* amorphous InGaZnO4, O atom (neighbours Zn at 1.94 Å (which has 4 O), Zn at 1.97 Å (4 O), In at 2.16 Å (4 O), In at 2.16 Å (5 O); 2.74 Å from the defect) at an O vacancy holding two H (charge 0; as two H on metals; the missing O was bonded to 1 In, 1 Ga and 1 Zn; nearest metals Ga at 1.9 Å, Zn at 2.3 Å, In at 2.5 Å, Ga at 2.8 Å and Ga at 3.1 Å): r²SCAN (remark: not checked against measurements; a learned potential made the glass; includes a lasting rearrangement of the glass; with the core hole its sign may differ) initial-state O 1s binding-energy shift (relative to its element's mean in the defect-free film) 0.01 eV, initial-state O 1s binding-energy shift (relative to the same atom without the defect) -0.49 eV